DFT results

Formula	System	Functional	Remark	Result
beta-Si3N4 (0001) (clean surface)	surface Si atom (bonded to H and 3 N; 0.2 Å below the adsorbate-free surface's top heavy atom) beside reacted H2 (split into H (on N) and H (on Si)), surface coverage 0.67 nm⁻²	r2SCAN ΔSCF on r2SCAN+rVV10 geometries	its lab check passed, but had no case like this; the surface is metastable, as it has a lower form; other products may be lower	E_B(Si 2p3/2) (adsorbate-free surface E_vac = 0, calibrated to one experimental line) 106.06 eV; binding energy offset of the silicon 2p3/2 photoemission peak from the substrate's own peak -0.75 eV; Si 2p3/2 core-level shift excluding final-state screening, relative to the same line of the substrate -0.87 eV; final-state component of the Si 2p3/2 CLS (referenced to the substrate line) 0.12 eV
bare TiN(100)	Si atom (bonded to 3 H, and to 2 Ti of the surface) of intact adsorbed SiH3, coverage 0.86 per nm²	RPBE ΔSCF on r2SCAN+rVV10 geometries	its lab check passed, but had no case like this	Si 2p3/2 binding energy (referenced to the Fermi level, calibrated to one measured line) 99.81 eV
Ru(0001) slab with an ordered (2×2) overlayer of O adatoms in threefold hcp positions (¼ monolayer)	Si atom (bonded to 3 H and N, and to Ru of the surface) of intact adsorbed SiH3(NEt2), surface coverage 0.99 nm⁻²	r2SCAN ΔSCF on r2SCAN+rVV10 geometries	its lab check passed, but had no case like this; at best metastable, as a reacted form is lower	Si 2p3/2 binding energy (referenced to the Fermi level, calibrated to one measured line) 100.50 eV
Si(111) with OH chemisorbed on all top-layer Si atoms, one per atom	surface Si atom (bonded to O and 2 Si, and to O of the adsorbate; 1.4 Å below the adsorbate-free surface's top heavy atom) beside reacted MoO2Cl2 (split into Cl2MoO (on O) and O (on Si)), surface coverage 0.87 nm⁻²	r2SCAN ΔSCF on r2SCAN+rVV10 geometries	its lab check passed, but had no case like this; an idealized termination; other products may be lower	E_B(Si 2p3/2) (adsorbate-free surface E_vac = 0, calibrated to one experimental line) 105.12 eV; binding energy offset of the silicon 2p3/2 photoemission peak from the substrate's own peak 1.50 eV; Si 2p3/2 core-level shift excluding final-state screening, relative to the same line of the substrate 0.81 eV; final-state component of the Si 2p3/2 CLS (referenced to the substrate line) 0.69 eV
Si0.5Ge0.5(100) with OH and H coadsorbed at the Si and Ge sites, respectively, of every dimer, on alternate sides of the row	surface Si atom (bonded to O and Ge, and to F and Cl of the adsorbate; 0.5 Å above the adsorbate-free surface's top heavy atom) beside reacted ClF3 (split into Cl (on Si) and 3 × F (on Si)), surface coverage 0.82 nm⁻²	PBEsol ΔSCF on r2SCAN+rVV10 geometries	one random arrangement of the alloy; other products may be lower	E_B(Si 2p3/2) (adsorbate-free surface E_vac = 0, calibrated to one experimental line) 106.77 eV; binding energy offset of the silicon 2p3/2 photoemission peak from the substrate's own peak 3.01 eV